First-principles data

We ran r2SCAN with semicore states on an O atom (bonded to 2 Ga and 2 Zn at 1.87 to 2.16 Å) in amorphous InGaZnO4 cooled from the melt at 270 K/ps (defect-free quenched configuration #5) (remark: such values missed their lab check; a learned potential made the glass) and found that its quadrupole coupling C_Q of ¹⁷O is -2.52 MHz.

We ran DFT (r2SCAN) on an O atom (bonded to 3 In; to 4 In without the defect; 2.87 Å from the defect) at interstitial H (charge -1; as a hydroxyl; nearest metals Ga at 2.5 Å, In at 2.6 Å, In at 2.9 Å, Ga at 3.0 Å and In at 3.1 Å) in indium gallium oxide (amorphous, 3 In per 1 Ga) (remark: such values missed their lab check; a learned potential made the glass; metals trap two of the electrons, and in HSE06 such forms are almost never as stable as charge +1) and found that its quadrupole coupling C_Q of ¹⁷O is 4.67 MHz and its field-gradient asymmetry η is 0.88.

When a hydrogen interstitial (H_i) in ordered Hf0.5Zr0.5O2 (Pc) (polar orthorhombic, layer-by-layer Hf/Zr ordering on (001), defect charge +1) is calculated with DFT (r2SCAN), the Bader charge of Hf (one atom 2.7 Å from the defect's centre) is 2.65 e, the Bader charge of O (one atom 2.7 Å from the defect's centre) is -1.34 e, the Bader charge of Hf (mean over 2 atoms 2.8 Å from the defect's centre) is 2.65 e, the Bader charge of Zr (one atom 2.9 Å from the defect's centre) is 2.67 e, the Bader charge of O (one atom 3.0 Å from the defect's centre) is -1.32 e and the Bader charge of O (one atom 3.3 Å from the defect's centre) is -1.32 e.

We ran harmonic transition-state theory on RPBE//rev-vdW-DF2 on SiHBr3* → SiBr3* + H* on the Si-terminated C54-TiSi2(111) surface (remark: no saddle, as the path falls straight to the products) and found that its log10 of the backward rate constant in s⁻¹ (300 °C, per site at unit coverages) is 6.8 and its log10 of the reaction probability per collision from the gas (300 °C) is -8.4.

When Nb on Mo's site beside N on S's site in free-standing monolayer 2H-MoS2 is calculated with r2SCAN+rVV10 (remark: a lower bound, as the guest's own compounds aren't counted; not checked against measurements), the formation energy when neutral (Mo-rich, with Nb from bcc Nb and N from N2 gas) is -0.30 eV and the formation energy when neutral (S-rich, with Nb from bcc Nb and N from N2 gas) is -1.69 eV.

We ran PBEsol on r2SCAN geometries on ruthenium diffusing by the vacancy mechanism in niobium carbide (Fm-3m) (substituting for Nb, as a complex with a vacant Nb site) (remark: the same calculation in r2SCAN missed its lab check; the ideal crystal is unstable in this method) and found that its activation energy of diffusion at a fixed vacancy concentration is 4.36 eV.

When an O atom (bonded to 3 In; 1.72 Å from the defect) at interstitial H (charge +1; as a hydroxyl; nearest metals In at 2.4 Å, In at 2.6 Å, In at 2.8 Å, In at 2.9 Å and In at 3.4 Å) in amorphous oxide with a metal composition of In:Ga:Zn = 3:1:2 is calculated with DFT (r2SCAN) (remark: not checked against measurements; a learned potential made the glass; without the cell's charged background, about 0.2 eV higher per unit of positive charge; with the core hole its sign may differ), the initial-state O 1s binding-energy shift (relative to its element's mean in the defect-free film) is -0.05 eV and the initial-state O 1s binding-energy shift (relative to the same atom without the defect) is -0.07 eV.

We ran HISS on Tc on Hf's site in monoclinic HfO2 (P21/c) (net spin 2 μB at charge -1 and 1 μB at charge -2) (remark: such values missed their lab check) and found that its vertical emission energy if radiative (electron capture at charge -1) is 0.12 eV and its vertical photoionization energy (electron release from charge -2) is 1.99 eV.

We ran DFT (PBEsol) on AuCu3-type Pd3Sc (geometry optimized at the r²SCAN level) and found that its mean Fermi velocity is 5.23 ×10⁵ m/s.

When Al(acac) adsorbed on Rh(111) (acac: acetylacetonate) is calculated with rev-vdW-DF2, the net Bader charge on the adsorbate is 1.19 e, the work function change on adsorption (one adsorbate per 1.01 nm²) is -1.33 eV and the highest harmonic wavenumber of the adsorbate is 3121 cm-1.

When N on O's site in amorphous In-Zn oxide (In:Zn = 1:5) (at an O site originally bonded to Zn at 1.96 Å, Zn at 1.98 Å, Zn at 2.00 Å, In at 2.23 Å, Fermi level at the conduction band minimum, against ½N2 and ½O2) is calculated with HISS (remark: a learned potential made the glass; not checked against measurements, and a related check on crystals missed; one site in one model), the formation energy (charge +1) is 6.19 eV and the formation energy (charge -1) is 3.90 eV.

When Mo(CO)6 adsorbed on a full inhibitor layer of benzotriazole (bound by benzotriazole + NH2* → C6H4N3* + NH3; 3.4 per nm²) on amorphous Si3N4 with 4.3 NH2 and 4.3 NH per nm² (1.16 nm² cell) is calculated with transition-state theory on rev-vdW-DF2//r2SCAN+rVV10 (remark: not checked against measurements; one patch of a glass that a learned potential made; the slab has a lower form; with estimated vibrations), the Arrhenius activation energy of molecular desorption (250 °C) is 0.39 eV, the log10 of the rate constant of molecular desorption in s⁻¹ (150 °C) is 11.7 and the log10 of the rate constant of molecular desorption in s⁻¹ (250 °C) is 12.7.